Calculated properties

InAlSb2 [P3m1], -2.25% equibiaxial strain in (0001) / r2SCAN+rVV10 / E(ε) − E(0): 11.90 meV per atom / avg. in-plane stress (+ = tension): -2.713 GPa
TaNbO2Br4I2 [Cm], uniaxially strained by +1.6% along [001], zero transverse strain / SevenNet-0+D3(BJ) (machine-learned potential) / E(ε) − E(0): 0.416 meV per atom / uniaxial tensile stress (negative in compression): 0.296 GPa
H3SBr [R3m], -1.5% axial strain in the [1-100] direction / optB88-vdW / E(ε) − E(0): 0.248 meV per atom / uniaxial tensile stress (negative in compression): -0.333 GPa
Ga3AlN4 [I-42m], +2.4% biaxial strain in (001), no Poisson relaxation / r2SCAN / E(ε) − E(0): 16.57 meV per atom / avg. in-plane stress (+ = tension): 9.668 GPa
HfTiSi2O8 [C222], -0.75% uniaxial strain along [010] / r2SCAN+D3(BJ)-ATM / E(ε) − E(0): 0.419 meV per atom / uniaxial tensile stress (negative in compression): -1.689 GPa
Zn3S2Se [P3m1], +1.5% equibiaxial strain in (0001) / LDA / E(ε) − E(0): 3.888 meV per atom / avg. in-plane stress (+ = tension): 2.366 GPa
h-boron nitride [P63/mmc], -0.5% axial strain in the [11-20] direction / GFN1-xTB (tight binding) / E(ε) − E(0): 0.559 meV per atom / uniaxial tensile stress (negative in compression): -3.861 GPa
hexagonal gadolinia [P-3m1], [1-100], [0001] shear strain component = +3.38% / rigid-ion Morse (force field) / E(ε) − E(0): 3.101 meV per atom / shear stress σs: 1.981 GPa
K3AlP2 [Ibam], +0.8% equibiaxial strain in (001) / PET-MAD-S 1.6 (machine-learned potential) / E(ε) − E(0): 0.557 meV per atom / avg. in-plane stress (+ = tension): 0.365 GPa
GeSi3 [P2/m], -1.5% equibiaxial strain in (010) / r2SCAN / E(ε) − E(0): 6.367 meV per atom / avg. in-plane stress (+ = tension): -3.323 GPa
Cs2Cd2SPo2 [C2/m], +1% axial strain in the [001] direction / r2SCAN / E(ε) − E(0): 0.248 meV per atom / uniaxial tensile stress (negative in compression): 0.167 GPa
CsK2TlCl4 [P2/m], +1.6% equibiaxial strain in (001) / PBEsol / E(ε) − E(0): 1.092 meV per atom / avg. in-plane stress (+ = tension): 0.326 GPa
aluminum niobate [Cmmm], -1.5% axial strain in the [100] direction / PBEsol / E(ε) − E(0): 4.548 meV per atom / uniaxial tensile stress (negative in compression): -9.082 GPa
ZrAl3-type Pd3In [I4/mmm], +2% biaxial strain in (100), no Poisson relaxation / PBEsol / E(ε) − E(0): 13.70 meV per atom / avg. in-plane stress (+ = tension): 6.652 GPa
Mg3ZnO4 [Pmmm], uniaxially strained by -3% along [010], zero transverse strain / PET-OMAD-S+D3(BJ) (machine-learned potential) / E(ε) − E(0): 9.027 meV per atom / uniaxial tensile stress (negative in compression): -10.96 GPa
wurtzite aluminum antimonide, -0.75% equibiaxial strain in (0001) / r2SCAN / E(ε) − E(0): 1.338 meV per atom / avg. in-plane stress (+ = tension): -0.988 GPa
anticotunnite lithium oxide, +0.8% axial strain in the [100] direction / rigid-ion Morse (force field) / E(ε) − E(0): 0.250 meV per atom / uniaxial tensile stress (negative in compression): 1.277 GPa
BaCa2P2 [P-3m1], -1.5% axial strain in the [11-20] direction / MACE-MPA-0 (machine-learned potential) / E(ε) − E(0): 1.119 meV per atom / uniaxial tensile stress (negative in compression): -0.782 GPa
Ge2Si [P3m1], -2.25% biaxial strain in (0001), no Poisson relaxation / PBEsol / E(ε) − E(0): 14.48 meV per atom / avg. in-plane stress (+ = tension): -4.972 GPa
ScAl3N4 [P3m1], +1% equibiaxial strain in (0001) / r2SCAN / E(ε) − E(0): 2.436 meV per atom / avg. in-plane stress (+ = tension): 3.516 GPa
Cu4Ni2Sn3Sb3 [R32], +2% biaxial strain in the (11-20) plane / HISS (remark: doubtful) / E(ε) − E(0): 5.177 meV per atom
SnGe2Si5 [Pmm2], -3.6% biaxial strain in (100), no Poisson relaxation / PET-OMat-S (machine-learned potential) / E(ε) − E(0): 35.06 meV per atom / avg. in-plane stress (+ = tension): -7.271 GPa
InNiF6 [R-3], -1.5% axial strain in the [0001] direction / PET-OMat-S (machine-learned potential) / E(ε) − E(0): 0.376 meV per atom / uniaxial tensile stress (negative in compression): -0.515 GPa
digallium pentatelluride [I4/m], uniaxially strained by +2.4% along [001], zero transverse strain / PBEsol / E(ε) − E(0): 3.405 meV per atom / uniaxial tensile stress (negative in compression): 1.480 GPa